Calculated properties

| Compound | System | Method | Remark | Nuclear quadrupole coupling constant C_Q of ¹⁷O [MHz] |
|---|---|---|---|---|
| a-InGaZnO₄ | O atom (bonded to 2 Ga and 2 Zn at 1.96 to 2.09 Å), melt-quench model no. 6, without defects | LAK on r2SCAN geometries | such values missed their lab check; a learned potential made the glass | 3.68 |